Simulation summary

r²SCAN run on Ag at the Σ3 (112)[1-10] symmetric tilt grain boundary in fcc Rh, substituting for Rh 0.5 Å from the boundary plane, one solute atom per 0.71 nm² (remark: this method missed its lab check) finished: segregation energy from a substitutional site in bulk Rh (negative if bound) = -0.23 eV
r²SCAN run on Mg at the coincidence interface of Rh(111) with β-Si3N4(0001), substituting on the most open Rh site, one solute atom per 1.56 nm², matched at 25:3 surface cells, rotated by 30°, Si3N4 strained by 2% and 2% (remark: not checked against measurements; an idealized interface, with no sites tried inside the Si3N4) finished: segregation energy from a substitutional site in bulk Rh (negative if bound) = -0.87 eV